{"formula": "Re₃Pt₅", "sg": "Cmmm, No. 65", "xc": "SevenNet-0 (machine-learned potential)", "heat of formation [eV/atom]": -0.07}
{"formula": "AlB₅N₅P", "sg": "P6̄m2, No. 187", "xc": "MACE-MPA-0 (machine-learned potential)", "remark": "doubtful: it includes the strain energy of another functional's geometry", "heat of formation [eV/atom]": 0.97}
{"formula": "V₃Rh₂", "sg": "C2/c, No. 15", "xc": "HSE06 hybrid DFT", "heat of formation [eV/atom]": -0.32}
{"formula": "Bi₂As₂Se₃Te₃", "sg": "R3m, No. 160", "xc": "rev-vdW-DF2", "heat of formation [eV/atom]": -0.16}
{"formula": "NaIn₂TiCl₆", "sg": "R3̄, No. 148", "xc": "r2SCAN meta-GGA", "heat of formation [eV/atom]": -1.56}
{"formula": "YRu2GeSi", "sg": "I4mm", "xc": "DFT-LDA", "remark": "doubtful: it includes the strain energy of another functional's geometry", "heat of formation [eV/atom]": -0.81}
{"formula": "Mg₃Zn₄Te₇", "sg": "Cm, No. 8", "xc": "HSE06 hybrid DFT", "heat of formation [eV/atom]": -0.79}
{"formula": "BaGaCuS₃", "sg": "Cmcm, No. 63", "xc": "DFT (PBEsol)", "heat of formation [eV/atom]": -1.00}
{"formula": "Lu₂Rh₅B₄", "sg": "Fmmm, No. 69", "xc": "PET-OMat-S (machine-learned potential)", "heat of formation [eV/atom]": -0.71}
{"formula": "Ti₅TaCo₆", "sg": "Cmmm, No. 65", "xc": "DFT (PBEsol)", "heat of formation [eV/atom]": -0.36}
{"formula": "Hg₃Mg₄S₃Te₄", "sg": "R3m, No. 160", "xc": "DFT (PBEsol)", "heat of formation [eV/atom]": -0.64}
{"formula": "LiCo₂IO₆", "sg": "R3, No. 146", "xc": "r2SCAN meta-GGA", "heat of formation [eV/atom]": -1.07}